Simulation summary

Calculations on amorphous Ru50Ti50 with one added Al atom (inserted into the largest voids, then relaxed, average over sites) with DFT-r2SCAN (remark: not checked against measurements; a learned potential made the glass; other atoms move most in some hops; some hops don't start from their lowest state; the glass settled further at some sites) yield a saddle-point solution energy of the lowest-barrier hop vs. bulk Al of 0.30 eV.
Calculations on amorphous Ru50Ta50 with one added La atom (inserted into the largest voids, then relaxed, average over sites) with RPBE on r2SCAN geometries (remark: not checked against measurements; a learned potential made the glass; other atoms move most in some hops) yield a saddle-point solution energy of the lowest-barrier hop vs. bulk La of 3.45 eV.
Calculations on an extra Ir atom in amorphous Pd80Si20 (relaxed from the largest voids, mean over sites) with DFT-r2SCAN (remark: not checked against measurements; a learned potential made the glass; some hops end in hardly any well) yield a saddle-point solution energy of the lowest-barrier hop vs. bulk Ir of 2.11 eV.
Calculations on amorphous Cu50Zr50 with one added Ru atom (inserted into the largest voids, then relaxed, average over sites) with RPBE on r2SCAN geometries (remark: not checked against measurements; a learned potential made the glass; some hops end in hardly any well) yield a saddle-point solution energy of the lowest-barrier hop vs. bulk Ru of 0.00 eV.